DFT results

r²SCAN gives cubic gallium antimonide (F4̄3m) (stretched along [100] with all other stress components relaxed to a constant 2 GPa hydrostatic tension, stress and strain in excess of their hydrostatic values) a shortest Ga-Sb distance (among the unstrained crystal's neighbours, at the highest stress) of 2.92 Å and a longest Ga-Sb distance (among the unstrained crystal's neighbours, at the highest stress) of 2.92 Å.